DFT results

Calculations on CeAu₂Al (Fm3̄m) (keeping the CeAu₂In lattice) with LDA (remark: doubtful) yield a mean Fermi velocity of 2.096 10⁵ m/s. Calculations on SrZn₂In (F4̄3m) (keeping the SrMg₂In lattice) with PBEsol (remark: doubtful) yield a mean Fermi velocity of 7.990 10⁵ m/s. With SCAN, we obtain for LuIn₂Al (P4/mmm) (remark: doubtful) a mean Fermi velocity of 7.067 10⁵ m/s. Calculations on hcp Ni (P63/mmc) with TPSS (remark: doubtful) yield a mean Fermi velocity of 2.023 10⁵ m/s. Calculations on ordered AgGe₀.₅Sn₀.₅ (P4/mmm) with HISS (remark: doubtful) yield a mean Fermi velocity of 12.06 10⁵ m/s. Calculations on HgYAuGa (F-43m) with rSCAN (remark: doubtful) yield a mean Fermi velocity of 9.246 10⁵ m/s. Calculations on GaAg3 (P-6m2) (on the lattice of AuAg3) with LDA+SOC (remark: doubtful) yield a mean Fermi velocity of 11.16 10⁵ m/s. With HSE06, we obtain for CrB-type SrSi (Cmcm) (remark: doubtful) a mean Fermi velocity of 4.211 10⁵ m/s. Calculations on ordered Ta₀.₅Nb₀.₅Pd (P4/mmm) with PBEsol (remark: doubtful) yield a mean Fermi velocity of 4.811 10⁵ m/s. With PBEsol, we obtain for BaY (P63/mmc) (remark: doubtful) a mean Fermi velocity of 2.473 10⁵ m/s. Calculations on NiF3 (Pm-3m) (on the lattice of TiF3) with PBEsol yield a mean Fermi velocity of 1.674 10⁵ m/s and a spin polarisation near the Fermi level of -76.92 %. Calculations on CuAl (Pmmm) (keeping the PtAl lattice) with MS-PBEl (remark: doubtful) yield a mean Fermi velocity of 8.888 10⁵ m/s. With LDA, we obtain for CaLa (P4/nmm) (remark: doubtful) a mean Fermi velocity of 1.763 10⁵ m/s. With PBEsol, we obtain for MoNi2Ga (P4/mmm) (on the lattice of MoNi2Al) (remark: doubtful) a mean Fermi velocity of 3.427 10⁵ m/s. Calculations on ScNb₂Si (P4/mmm) with r²SCAN (remark: doubtful) yield a mean Fermi velocity of 3.062 10⁵ m/s. With r²SCAN, we obtain for Ti₃Au (I4/mmm) (keeping the Ti₃Cu lattice) (remark: doubtful) a mean Fermi velocity of 2.037 10⁵ m/s.